| Formula | Symmetry | System | Method | Remark | Isotropic component of the ¹⁷⁷Hf hyperfine tensor [MHz] | Dipolar ¹⁷⁷Hf hyperfine coupling constant T (A∥ = a_iso + 2T) [MHz] |
|---|---|---|---|---|---|---|
| monoclinic hafnium oxide | P21/c | interstitial ruthenium atom (Ru_{i}), charge -1, spin 1/2, about C1 symmetry, nucleus: Hf with 7 O at 2.06 to 2.32 Å and 1 Ru at 2.68 Å, 2.68 Å from the atom with the most spin | HSE06 hybrid DFT | hardly checked against measurements for such a metal; this charge is never the stable one; the isotropic part lacks core polarization | 9.92 | 1.58 |